DFT results

| Compound | Space group | Theory | Bulk modulus [GPa] |
|---|---|---|---|
| CdHgZn6Se8 | Cm | SevenNet-0 (machine-learned potential) | 52 |